Sr4SbAsBr2 [I-4m2] / SevenNet-0 (machine-learned potential) / Hill shear modulus: 13.82 GPa / VRH Young's modulus: 37.21 GPa / ω_max(Γ) of the simulation cell: 164.2 cm-1 / enthalpy of mixing ΔH_mix from the I41/amd end members Sr2SbBr and Sr2AsBr: 8.952 meV atom⁻¹ / polycrystalline Poisson's ratio ν (Hill average): 0.346 / polycrystalline longitudinal sound velocity: 3.737 km/s
Hf4NbCN4 [R3m], neutral hafnium vacancy (site 2 of 4), supercell size: 30 atoms, reference: pure elements / HSE06 hybrid DFT (remark: doubtful: it includes the strain energy of another functional's geometry) / defect formation energy: 3.43 eV